1. the reaction MoO2Br2* → MoO2Br* + Br* on Mo(110) precovered with 3.6 C2H5 per nm², 1.12 nm² cell: optB88-vdW//rev-vdW-DF2 (remark: the same calculation in rev-vdW-DF2 missed its lab check on clean surfaces' barriers; the saddle has no imaginary mode on a rigid slab; the layer rearranges into a higher form than its reference, and a lower one may exist) E_TS relative to the gas-phase reactant -4.49 eV, change in transition-state energy from the clean surface, with both energies relative to the gas 0.63 eV
2. the reaction N2H4* → 2 NH2* on Rh(211) precovered with 1.7 acac per nm², 1.78 nm² cell, acac: acetylacetonate: optB88-vdW//rev-vdW-DF2 (remark: the same calculation in rev-vdW-DF2 missed its lab check on clean surfaces' barriers; any barrier to entering the layer is left out) E_TS relative to the gas-phase reactant -1.41 eV
3. the reaction CH3OH* → CH2OH* + H* on Ir(211) precovered with 1.6 acac per nm², 1.82 nm² cell, acac: acetylacetonate: rev-vdW-DF2 (remark: this method missed its lab check on clean surfaces' barriers; the layer has a lower arrangement that the search missed; the layer rearranges into a higher form than its reference, and a lower one may exist; the search may have missed a lower arrangement of the layer; any barrier to entering the layer is left out) E_TS relative to the gas-phase reactant -0.43 eV
4. reaction Ru(dmpd)2* → Ru(dmpd)* + dmpd* on Ru(0001) precovered with 5.0 H per nm², 1.59 nm² cell, dmpd: 2,4-dimethylpentadienyl: RPBE//rev-vdW-DF2 (remark: the barrier may be far too high, as the path may not begin at the reactant's lowest pose; the search may have missed a lower arrangement of the layer; any barrier to entering the layer is left out; DFT didn't follow the whole path; the saddle is mainly another motion than the bond's breaking) E_TS relative to the gas-phase reactant 2.21 eV